Calculated properties

Calculations on monoclinic As4O2SeS3 (space group Cm) with r2SCAN+D3(BJ) (remark: doubtful: the cell and its end members may not have kept one structure) yield a mixing energy relative to As2OS2 and As2OSe2 in the C2/m structure of 6.414 meV per atom.